First-principles data

[WC] V3AsP2 (Cmcm) (remark: doubtful: it includes the strain energy of another functional's geometry): formation energy referenced to the P63/mmc phases of VP and VAs = 8.134 meV/atom